Computed values

compound  space group  system  functional  remark  result
Lu2O2Te  P-3m1, no. 164  (10-10) in-plane biaxial strain of -1%  DFT (r2SCAN)  -  calculated band gap Eg 0.68 eV
Sc4C2SbAs  P-6m2, no. 187  -  hybrid DFT (HSE06)  -  calculated band gap Eg 0.00 eV
GeSbTe3  R3m, no. 160  -  hybrid DFT (HSE06)  doubtful: it includes the strain energy of another functional's geometry  enthalpy of formation -0.01 eV/atom
Sn8Rh3Ru  P422, no. 89  -  DFT (r2SCAN)  -  enthalpy of formation -0.30 eV/atom
In3Ti4  P6/mmm, no. 191  -  AM05+SOC  -  N(E) within ~0.2 eV of EF 0.565 states/eV per atom
HfTi2CN2  Imm2, no. 44  -  DFT (r2SCAN)  -  enthalpy of formation -1.66 eV/atom
GaIn3NSb3  R3m, no. 160  -  DFT (r2SCAN)  -  N(E) within ~0.2 eV of EF 0.144 states/eV per atom
PdFrS2  Cmcm, no. 63  -  hybrid DFT (HSE06)  -  calculated band gap Eg 0.00 eV
Ag2Ti  P6/mmm, no. 191  -  PBEsol+SOC  doubtful: it includes the strain energy of another functional's geometry  relative total energy (P4/nmm phase taken as zero) 84.50 meV atom⁻¹
In2Cd2O5  R3m, no. 160  lattice fixed to that of Zn2In2O5  rev-vdW-DF2  -  calculated Eg (direct) 0.414 eV
InAlRaTe4  I222, no. 23  +2.4% [100] uniaxial strain  DFT (r2SCAN)  -  E_strained − E_unstrained 3.278 meV atom⁻¹; stress along the uniaxial loading direction (positive for tension) 1.136 GPa
InRhBr6  C2, no. 5  -  rVV10  -  enthalpy of formation -0.92 eV/atom
Mo3TiSe2Te6  P3m1, no. 156  -2% [1-100] uniaxial strain  r²SCAN+rVV10  -  lowest zone-center optical phonon frequency (negative if imaginary) 14.25 cm⁻¹
SrCaSc4O8  F-43m  -  HSE06+BSE  -  binding energy of the lowest zero-momentum exciton 0.747 eV; excitation energy of the lowest-lying bright excitonic state 5.066 eV; refractive index n at 589 nm with electron-hole interaction 2.041
Cu2In  Cmcm  -  hybrid DFT (HSE06)  without LO-TO splitting  top zone-centre optical mode 202 cm⁻¹
Sc6As2PSb3  C2/m  -  MACE-MPA-0 (machine-learned potential)  without LO-TO splitting  top zone-centre optical mode 282 cm⁻¹
Cu3Li  Pm-3m, no. 221  [110], [001] shear strain component = +3.6%  SevenNet-0 (machine-learned potential)  without LO-TO splitting  top zone-centre optical mode 455 cm⁻¹
NaLiZnS2  P3m1  -  DFT (r2SCAN)  -  enthalpy of formation -1.27 eV/atom
LaAuSe2  Pnnm  -1.5% biaxial strain in the (010) plane  DFT (r2SCAN)  -  V/N 28.5 Å³/atom
SrMgAu2Ge2  P-3m1  -  DFT (r2SCAN)  -  product of resistivity and electron mean free path along the c direction 18.98 10⁻¹⁶ Ω m²
IrLaAsO  P4/nmm, no. 129  -  mBEEF  -  V/N 17.9 Å³/atom
PCl3  P63  at 1.5 GPa  rVV10  -  V/N 25.3 Å³/atom
CaMnBr5Cl  P1  -  rVV10  -  G_VRH 6.26 GPa; Young's modulus E in the Hill approximation 16.52 GPa; highest phonon frequency at q = 0 for the cell used in the calculation 291.6 cm⁻¹; maximum spin magnetic moment on a single atom 2.913 Bohr magnetons; mixing enthalpy with respect to C2 CaMnCl6 and C2 CaMnBr6 -4.636 meV atom⁻¹; Poisson's ratio (Voigt–Reuss–Hill average) 0.319
Al2Cu3Y  Cmmm, no. 65  -  DFT (r2SCAN)  -  enthalpy of formation -0.46 eV/atom
SnGe4Se4Te  R3m, no. 160  (0001) in-plane biaxial strain of +1.5%  DFT (PBEsol)  -  E_strained − E_unstrained 3.157 meV atom⁻¹; mean in-plane stress σ∥ (positive = tensile) 1.415 GPa
CdZn3O2S2  C2, no. 5  (001) in-plane biaxial strain of +3%  hybrid DFT (HSE06)  -  calculated band gap Eg 2.02 eV
CdMg3Te4  P-43m, no. 215  -0.5% [111] uniaxial strain  hybrid DFT (HSE06)  -  V/N 34.0 Å³/atom
In2La  Imma, no. 74  -  revTPSS  doubtful: it includes the strain energy of another functional's geometry  enthalpy of formation -0.55 eV/atom
Bi2S2Te  C2/m, no. 12  -  HSE06+D3(BJ)  -  calculated band gap Eg 1.64 eV
ZnAgRbO2  I4mm, no. 107  -  DFT-LDA  -  enthalpy of formation -0.85 eV/atom
In2RuFeSc2  Amm2, no. 38  +2.4% [100] uniaxial strain  hybrid DFT (HSE06)  -  V/N 17.9 Å³/atom
Ag6As2O6SeS  R3  -  r²SCAN+D3(BJ)  -  lowest zone-center optical phonon frequency (negative if imaginary) 27.07 cm⁻¹